Computed values

HISS run on indium interstitial near the heterointerface of an amorphous HfO2 film on amorphous In3GaZn2O8, distance 0.7 Å into a-In3GaZn2O8 from interface 1, bonding: 5 O (q = +3), 1 Hf + 3 O + 1 Zn (q = +1) (remark: one site in one model; shallow levels aren't counted) finished: stable charge with the Fermi level at the VBM of amorphous In3GaZn2O8 = 3 e, stable charge with the Fermi level at the CBM of amorphous In3GaZn2O8 = 1 e
TASK run on O vacancy with 2 neighboring O replaced by 2 N, near the a-Al2O3/a-In3GaZn2O8 interface, 0.4 Å into the a-In3GaZn2O8 from interface 1 (remark: one site in one model; shallow levels aren't counted; involves a charge at which two N have bonded as N2 or its anion; includes a wider rearrangement of the stack) finished: stable charge with the Fermi level at the VBM of amorphous In3GaZn2O8 = 6 e